GGA-PBEsol gives As incorporated on the O sublattice (As(O)) in MgCdZn2O4 (I-4, tetragonal) (1 in 16) a substitution energy E_sub of 5.06 eV. GGA-PBEsol gives Hg incorporated on the B sublattice (Hg(B)) in c-BAs (1 in 16) (remark: doubtful) a substitution energy E_sub of 3.14 eV. SevenNet-l3i5 (machine-learned potential) gives S substituting for O (6-fold site) in BaPbTa2O6 (Cmmm) (1 in 18) a substitution energy E_sub of 4.01 eV. r²SCAN gives Te incorporated on the As sublattice (Te(As)) (7-fold site) in CaAs2 (Pnma, orthorhombic) (1 in 16) a substitution energy E_sub of 0.51 eV. GGA-PBEsol predicts that Ag incorporated on the Zn sublattice (Ag(Zn)) (site 3 of 3) in Ti2Zn5Sn (Pbam, orthorhombic) (1 in 20) has a substitution energy E_sub of 0.49 eV. r²SCAN gives Ru incorporated on the In sublattice (Ru(In)) in PtIn2 (Fm-3m, cubic) (1 in 16) (remark: doubtful) a substitution energy E_sub of 2.04 eV. MS1 predicts that As incorporated on the S sublattice (As(S)) in Pt2SSeTe2 (P-3m1, trigonal) (1 in 6) (remark: doubtful: it includes the strain energy of another functional's geometry) has a substitution energy E_sub of -0.81 eV. GGA-PBEsol gives In incorporated on the Zn sublattice (In(Zn)) in MgZn2S3 (Cm, monoclinic) (1 in 10) (remark: doubtful: it relaxed to a cell whose proportions differ from the given one's by over 8%) a substitution energy E_sub of 1.75 eV. BEEF-vdW gives Cd incorporated on the Ag sublattice (Cd(Ag)) in W4Ag (I4/m, tetragonal) (1 in 5) a substitution energy E_sub of -0.21 eV. MACE-MPA-0 (machine-learned potential) predicts that Sn-site Re in stannite-type SnZnCu$_2$Se$_4$ (1 out of 5) has a substitution energy E_sub of 2.63 eV. r2SCAN+rVV10 predicts that P substituting for O (3-fold site) in La2PbSnO6 (R3) (1 in 24) has a substitution energy E_sub of 4.90 eV. N12 predicts that Pd substituting for In in rock-salt InP (Fm-3m) (1 in 16) has a substitution energy E_sub of -0.45 eV. SevenNet-0 (machine-learned potential) predicts that Fe incorporated on the Mo sublattice (Fe(Mo)) (site 1 of 3) in WMo3SSe7 (Pm, monoclinic) (1 in 12) (remark: doubtful: it includes the strain energy of another functional's geometry) has a substitution energy E_sub of 2.12 eV. BLYP+D3(BJ) predicts that N incorporated on the O sublattice (N(O)) in NaO (P63/mmc, hexagonal) (1 in 16) (remark: doubtful: it includes the strain energy of another functional's geometry) has a substitution energy E_sub of 3.29 eV. GGA-PBEsol predicts that Ir substituting for Rh in YRhPdIn (F-43m) (1 in 8) has a substitution energy E_sub of 0.37 eV. r²SCAN gives P incorporated on the Te sublattice (P(Te)) (site 3 of 4) in MgCd4SeTe4 (Cm, monoclinic) (1 in 12) a substitution energy E_sub of 2.05 eV. r2SCAN+rVV10 gives Fe incorporated on the Co sublattice (Fe(Co)) (8-fold site) in MnCo3Ga4 (P4/mmm, tetragonal) (1 in 12) (remark: doubtful: the cells may be in different spin or electronic states, so their differences needn't come from the stated change) a substitution energy E_sub of 0.11 eV. HSE predicts that S incorporated on the N sublattice (S(N)) in Lu2C3N6 (R32, rhombohedral) (1 in 24) has a substitution energy E_sub of 2.45 eV. MS-B86bl gives N incorporated on the C sublattice (N(C)) in V3SiC (Cmcm, orthorhombic) (1 in 6) (remark: doubtful: it includes the strain energy of another functional's geometry) a substitution energy E_sub of -0.94 eV. AM05 predicts that Zn incorporated on the Al sublattice (Zn(Al)) in Zr2V3Al (R-3m, rhombohedral) (1 in 4) (remark: doubtful: it includes the strain energy of another functional's geometry) has a substitution energy E_sub of 0.41 eV. PET-MAD-S 1.6 (machine-learned potential) gives In incorporated on the Ag sublattice (In(Ag)) (7-fold site) in LaAg8Te6 (R-3, rhombohedral) (1 in 16) a substitution energy E_sub of -0.77 eV. r2SCAN+rVV10+SOC predicts that Zn substituting for Cd in MgCdSn2As4 (I-4) (1 in 8) (remark: doubtful: it includes the strain energy of another functional's geometry) has a substitution energy E_sub of -0.16 eV. HSE predicts that Cl incorporated on the Se sublattice (Cl(Se)) (site 2 of 8) in V9Se8 (P1, triclinic) (1 in 16) has a substitution energy E_sub of 0.93 eV. MACE-MPA-0 (machine-learned potential) gives Zn substituting for In in GdInO3 (P63cm) (1 in 6) a substitution energy E_sub of 1.35 eV. r²SCAN gives Li incorporated on the Cu sublattice (Li(Cu)) (site 1 of 2) in famatinite-type Cu3SbSe4 (1 in 12) a substitution energy E_sub of -1.71 eV. r2SCAN+D3(BJ) predicts that Se substituting for P (site 4 of 6) in GaAl2P3 (Pm) (1 in 12) has a substitution energy E_sub of 0.77 eV. GGA-PBEsol gives Si incorporated on the As sublattice (Si(As)) in Ni7GaAs2 (I4/mmm, tetragonal) (1 in 10) a substitution energy E_sub of -0.57 eV. r²SCAN predicts that Lu incorporated on the La sublattice (Lu(La)) (12-fold site) in La3PdCu3 (C2, monoclinic) (1 in 15) has a substitution energy E_sub of 0.20 eV. HSE gives Cd substituting for Zn (next to 4 S) in Mg2Zn2S3Se (R3m) (1 in 8) (remark: doubtful: it includes the strain energy of another functional's geometry) a substitution energy E_sub of 0.33 eV. r²SCAN gives Ru incorporated on the Ta sublattice (Ru(Ta)) in K3HfTa2O9 (P-3m1, trigonal) (1 in 6) a substitution energy E_sub of 6.49 eV. r²SCAN predicts that Ta incorporated on the Nb sublattice (Ta(Nb)) in TiNbAl2 (P4/mmm, tetragonal) (1 in 8) has a substitution energy E_sub of 0.24 eV. r²SCAN gives Cd incorporated on the Y sublattice (Cd(Y)) in SrYCuS3 (Cmcm, orthorhombic) (1 in 6) a substitution energy E_sub of 5.47 eV.